DFT results

Formula; Symmetry; Method; Remark; Calculated intrusion of empty surface bands into the bulk gap [eV]; Calculated band gap narrowing due to occupied surface states [eV]; Calculated total in-gap energy width of surface states [eV]
ZnIn2GeN4; I-42m; a search for surface states (r2SCAN); may differ on a face or cut of like energy; 0.00; 0.12; 0.12
CaFe2O4-type BaHo2O4; -; a search for surface states (r2SCAN); "may differ on a face or cut of like energy; 4f levels left out"; 0.37; 0.21; 0.57
CaBe2N2; I4/mcm; a search for surface states (r2SCAN); -; 1.80; 0.00; 1.80
CuCdAlS3; Cm; a search for surface states (r2SCAN); -; 0.00; 0.00; 0.00